Calculated properties

| Crystal | Symmetry | System | Theory | Remark | Result |
|---|---|---|---|---|---|
| ordered RuCo4In2.5Ga0.5 | I4/mmm, No. 139 | - | DFT (PBEsol) | - | volume 13.6 Å³ per atom |
| BaHfS3 | R-3 | - | revTPSS | - | conduction-band effective mass 0.89 m_e |
| MnPt2Ni3 intermetallic | Pmmm, No. 47 | P = 4 GPa | DFT (PBEsol) | - | optical reflectivity at a wavelength of 589 nm 70.63 %; 589 nm refractive index 2.698; imaginary refractive index (589 nm) 4.803; 193 nm refractive index 1.323; imaginary refractive index (193 nm) 1.743 |
| In2BNAs2 | Imm2, No. 44 | - | SevenNet-l3i5 (machine-learned potential) | without LO-TO splitting | highest phonon wavenumber at q = 0 (without LO–TO splitting) 835 1/cm |